Computed values

Task: estimate the DFT (r2SCAN) result for AgInS2 (P6_3mc).
Answer: shear modulus 18 GPa and Young's modulus 50 GPa

Task: estimate the DFT (r2SCAN) result for Cr5CoGa2 (P4/mmm).
Answer: shear modulus 95 GPa and Young's modulus 209 GPa

Q: What does DFT (r2SCAN) give for VRu3Rh2Ir2 (Fmmm)?
A: The shear modulus is 204 GPa and the Young's modulus is 505 GPa.

Task: estimate the DFT (r2SCAN) result for Mn9Si7N16 (P-4).
Answer: shear modulus 88 GPa and Young's modulus 229 GPa

Task: estimate the DFT (r2SCAN) result for YRhSb (P-62m).
Answer: shear modulus 52 GPa and Young's modulus 135 GPa

Task: estimate the DFT (r2SCAN) result for Zr4Co2In4Sn (P2/m).
Answer: shear modulus 63 GPa and Young's modulus 156 GPa

Task: estimate the r2SCAN+rVV10 result for Na2MgSc2Te5 (C2/m).
Answer: shear modulus 25 GPa and Young's modulus 63 GPa

Q: What does DFT (r2SCAN) give for Mn2Ga (P6_3/mmc)?
A: The shear modulus is 53 GPa and the Young's modulus is 130 GPa.